[r²SCAN+U] SrLa3Ti4O12 [P1]: dE_g/dP = -25.7 meV/GPa, calculated band gap volume deformation potential = 4.26 eV, calculated volume deformation potential of the minimum direct band gap = 3.44 eV, relative change in magnetic moment per unit volumetric strain, (dM/M)/(dV/V) = 0.63, bulk modulus (K) = 166 GPa
[r²SCAN + SOC] HgCd2O3 [R-3m]: VB spin splitting = 0.00 meV, linear spin-splitting coefficient for holes = 0.00 eV Å, conduction band spin-splitting energy = 0.00 meV, coefficient α of the linear-in-k spin splitting in the conduction band = 0.00 eV Å
[r2SCAN] Nb2VCo3 [P6_3/mmc]: Nb 4d partial density of states at the Fermi level per eV per Nb atom = 1.00, V 3d partial density of states at the Fermi level per eV per V atom = 0.74, Co 3d partial density of states at the Fermi level per eV per Co atom = 0.79
[r2SCAN] SrSn4(PO4)6 [R-3]: effective hole mass parallel to the ab plane = 21 mₑ